Calculated properties

crystal	symmetry	functional	bulk modulus K [GPa]
PtAg2Cu3	Cm, no. 8	EAM (force field)	132